formula & space group & case & method & remark & result \\
\hline
Al2ScInN4 & P2/m & +2.4% uniaxial strain along [001] & r2SCAN & - & E(ε) − E(0) 6.970 meV atom⁻¹; uniaxial stress σ (positive in tension) 9.169 GPa \\
FeSb2 & Pnnm & -2.25% biaxial strain in the (010) plane, other dimensions held & MACE-MPA-0 (machine-learned potential) & - & E(ε) − E(0) 15.10 meV atom⁻¹; mean biaxial stress (tension positive) -5.620 GPa \\
InP & - & +2.4% shear strain between [110] and [001] & GFN1-xTB (tight binding) & - & E(ε) − E(0) 1.606 meV atom⁻¹; shear stress component 0.810 GPa \\
CoPtCu & P3m1 & +1.6% biaxial strain in the (0001) plane & EAM (force field) & - & E(ε) − E(0) 5.865 meV atom⁻¹; mean biaxial stress (tension positive) 4.627 GPa \\
Lu2Zn17 & R-3m & +2.4% biaxial strain in the (0001) plane, other dimensions held & PET-OMAD-S (machine-learned potential) & - & E(ε) − E(0) 10.83 meV atom⁻¹; mean biaxial stress (tension positive) 4.533 GPa \\
Hg2Zn6S7Se & P3m1 & -1% biaxial strain in the (11-20) plane & Stillinger-Weber (force field) & - & E(ε) − E(0) 1.747 meV atom⁻¹; mean biaxial stress (tension positive) -1.318 GPa \\
Cd2HgS3 & P3m1 & +2% biaxial strain in the (0001) plane, other dimensions held & Stillinger-Weber (force field) & - & E(ε) − E(0) 9.213 meV atom⁻¹; mean biaxial stress (tension positive) 2.860 GPa \\
Sc3Al2N5 & C2/m & -4.5% biaxial strain in the (100) plane & PBEsol & - & E(ε) − E(0) 70.01 meV atom⁻¹; mean biaxial stress (tension positive) -25.97 GPa \\
RbYOTe & Pmm2 & -2.25% biaxial strain in the (001) plane, other dimensions held & PET-OMat-S+D3(BJ) (machine-learned potential) & - & E(ε) − E(0) 8.675 meV atom⁻¹; mean biaxial stress (tension positive) -1.950 GPa \\
Al2Cu & P-3m1 & +1.5% uniaxial strain along [1-100], other dimensions held & EAM (force field) & doubtful: it relaxed to a cell whose proportions differ from the given one's by over 8% & E(ε) − E(0) 1.905 meV atom⁻¹; uniaxial stress σ (positive in tension) 2.821 GPa \\
HgPbO3 & R32 & +1% biaxial strain in the (0001) plane & PBEsol & - & E(ε) − E(0) 1.892 meV atom⁻¹; mean biaxial stress (tension positive) 2.049 GPa \\
WMoN2 & P-3m1 & +1% biaxial strain in the (11-20) plane & PET-OMAD-S (machine-learned potential) & - & E(ε) − E(0) 4.087 meV atom⁻¹; mean biaxial stress (tension positive) 6.563 GPa \\
Mg2CdPb & Pmm2 & -2% biaxial strain in the (100) plane & PBE & doubtful & E(ε) − E(0) 4.533 meV atom⁻¹ \\
In3Ga3S2Se4 & Cm & -0.75% biaxial strain in the (001) plane & PBE+D3(BJ) & - & E(ε) − E(0) 0.677 meV atom⁻¹; mean biaxial stress (tension positive) -0.481 GPa \\
HfTiN2 & P4/mmm & +0.8% uniaxial strain along [110] & PET-OMat-S (machine-learned potential) & - & E(ε) − E(0) 0.943 meV atom⁻¹; uniaxial stress σ (positive in tension) 3.498 GPa \\
Fe3Co2 & Fmmm & +2% biaxial strain in the (100) plane, other dimensions held & MACE-MPA-0 (machine-learned potential) & - & E(ε) − E(0) 11.78 meV atom⁻¹; mean biaxial stress (tension positive) 7.824 GPa \\
CuAu-I GaAlAs2 & - & +1% biaxial strain in the (001) plane & PET-OMat-S (machine-learned potential) & - & E(ε) − E(0) 1.517 meV atom⁻¹; mean biaxial stress (tension positive) 1.017 GPa \\
Hf3Zr2C5 & R-3m & +2% uniaxial strain along [0001], other dimensions held & PET-OMat-S (machine-learned potential) & - & E(ε) − E(0) 6.712 meV atom⁻¹; uniaxial stress σ (positive in tension) 8.377 GPa \\
Ga3Al3NP5 & Cm & +1% uniaxial strain along [010] & MACE-MPA-0+D3(BJ) (machine-learned potential) & - & E(ε) − E(0) 0.642 meV atom⁻¹; uniaxial stress σ (positive in tension) 1.099 GPa \\
InAl3N4 & P3m1 & -3.6% uniaxial strain along [0001] & PBEsol & - & E(ε) − E(0) 13.60 meV atom⁻¹; uniaxial stress σ (positive in tension) -9.798 GPa \\
MgCu2VO4 & P-6m2 & -0.5% biaxial strain in the (0001) plane & PET-OMAD-S (machine-learned potential) & - & E(ε) − E(0) 0.379 meV atom⁻¹; mean biaxial stress (tension positive) -1.163 GPa \\
CuZn2GaS4 & I-42m & +1.5% uniaxial strain along [001] & LDA & - & E(ε) − E(0) 0.876 meV atom⁻¹; uniaxial stress σ (positive in tension) 1.039 GPa \\
stishovite (SiO2) & P42/mnm & -1.2% uniaxial strain along [110] & non-SCC DFTB (tight binding) & - & E(ε) − E(0) 2.222 meV atom⁻¹; uniaxial stress σ (positive in tension) -8.055 GPa \\
MgZnSi2O6 & R3 & -1.2% uniaxial strain along [11-20] & r2SCAN & - & E(ε) − E(0) 1.524 meV atom⁻¹; uniaxial stress σ (positive in tension) -4.585 GPa \\
diamond (C) & - & -1% biaxial strain in the (111) plane & PET-OMat-S (machine-learned potential) & - & E(ε) − E(0) 4.421 meV atom⁻¹; mean biaxial stress (tension positive) -12.63 GPa \\
TaNi3Cu3Ga & Pmmm & -2.4% uniaxial strain along [100] & PET-OMat-S (machine-learned potential) & - & E(ε) − E(0) 0.999 meV atom⁻¹; uniaxial stress σ (positive in tension) -1.007 GPa \\
Al3PAs2 & Imm2 & +1% uniaxial strain along [100] & PET-OMat-S (machine-learned potential) & - & E(ε) − E(0) 0.807 meV atom⁻¹; uniaxial stress σ (positive in tension) 1.103 GPa \\
SrCaF4 & R-3m & +3% biaxial strain in the (0001) plane, other dimensions held & PBEsol & - & E(ε) − E(0) 13.30 meV atom⁻¹; mean biaxial stress (tension positive) 4.568 GPa \\
Al6N3PAs2 & Cm & -4.5% uniaxial strain along [001] & PET-OMAD-S (machine-learned potential) & - & E(ε) − E(0) 12.54 meV atom⁻¹; uniaxial stress σ (positive in tension) -5.723 GPa \\
vacancy-ordered double perovskite Cs2SnCl6 & Fm-3m & -1.2% biaxial strain in the (001) plane & PBEsol & - & E(ε) − E(0) 0.511 meV atom⁻¹; mean biaxial stress (tension positive) -0.230 GPa \\
TiTaW6 & Pmmm & -0.8% biaxial strain in the (001) plane & EAM (force field) & - & E(ε) − E(0) 2.818 meV atom⁻¹; mean biaxial stress (tension positive) -3.480 GPa \\
La2Zr2O7 & Fd-3m & +3% uniaxial strain along [001] & PBE & - & E(ε) − E(0) 8.250 meV atom⁻¹; uniaxial stress σ (positive in tension) 6.171 GPa \\